DFT results

formula; space group; case; theory; result
ordered Cd0.6Hg0.4Se0.2Te0.8; No. 44; -; MACE-MPA-0 (machine-learned potential); min. optical phonon freq. at Γ (imag. as negative) 22.74 cm-1
hafnium tantalum niobium nitride (Hf3Ta2NbN6); No. 156; neutral antisite niobium on the hafnium sublattice (Nb(Hf)) (site 2 of 3), 48-atom simulation cell; MVS; D(E) averaged from about 0.4 eV below to about 0.4 eV above E_F 0.277 states/eV per atom
Ba4Pb2HfO8; I4/mmm; -; r²SCAN; atomic volume 20 Å3/atom
TiIrCo6 intermetallic; No. 123; neutral cobalt vacancy (V(Co)) (next to 8 Co and 4 Ir), 32-atom host supercell, chemical potentials taken from the elemental phases; SevenNet-l3i5 (machine-learned potential); ΔE_f 1.3 eV
platinum palladium nickel germanide (Pt4PdNi3Ge8); No. 8; -; r²SCAN; "length of lattice vector a 11.18 Å; unit cell dimension b 7.200 Å; c lattice constant 6.055 Å"
Fe2Co4CGe2; No. 139; (101) slab, film 12.4 angstroms in thickness; r²SCAN; "D(E) averaged from about 0.2 eV below to about 0.2 eV above E_F 0.808 states/eV per atom; spin polarization ratio near the Fermi energy -42.20 %; largest local magnetic moment (spin contribution) 2.557 Bohr magnetons"
Be2SeTe; I-42d; P substituting for Se, 1 in 16; GGA-PBEsol; "theoretical largest eigenvalue gap in the neighborhood of the Fermi level 1.965 eV; theoretical energy of the lowest unoccupied state relative to the highest occupied state 0.000 eV"
MgCu3Ga2 intermetallic; No. 194; (10-10) slab, film 3.6 angstroms in thickness; HSE; work function 4.3 eV